DFT (PBEsol) gives Bi_5/β-Si₃N₄(101̄0), NH₂ density 4.5 nm⁻², NH density 4.5 nm⁻² (lowest form found, unreacted with the surface) (remark: the same calculation in r2SCAN+rVV10 missed its lab check) an energy gain per atom on clustering of isolated adatoms (positive if clustering is favourable) of 2.17 eV, an adatom detachment energy (one atom, final state an isolated adatom) of 1.53 eV, a per-atom atomisation energy of the adsorbed cluster into gas-phase atoms, leaving the clean slab of 2.32 eV and a ΔE of fission into supported clusters of size 3 and 2 of 1.58 eV.